First-principles data

Formula & Space group & System & Method & ΔE$_{PBE}$ relative to the trial's reported lower-energy structure [meV/atom] \\
\hline
tetragonal LuOCl & #129 & compare: structure & PBE against the same structure & 82 \\
cubic PdBi$_2$ & #205 & compare: structure & PBE against the same structure & 65 \\
rutile NbO$_2$ & - & compare: structure & PBE against the same structure & 33 \\
orthorhombic AlPO$_4$ & #70 & compare: structure & PBE against the same structure & 2 \\